Calculated properties

When chalcopyrite-type CuPN₂ is calculated with r²SCAN+rVV10, the incompressibility is 227 GPa.

When Hg₂Si₂Sb₃P [C2, #5] is calculated with r²SCAN+rVV10, the lowest antisite pair formation energy is 0.64 eV.